r2SCAN+rVV10 run on clean RuAl(110) surface, surface Al atom (bonded to 6 Ru and 4 Al, and to Al of the adsorbate; 0.1 Å below the adsorbate-free surface's top heavy atom) beside intact adsorbed AlMe3, coverage 1.00 per nm² finished: min. Al-Ru bond distance = 2.50 Å, longest Al-Ru bond distance = 2.63 Å, smallest bonded Al–Al distance = 2.84 Å, longest Al–Al bond length = 2.98 Å, Al–Al bond length to the adsorbate = 2.68 Å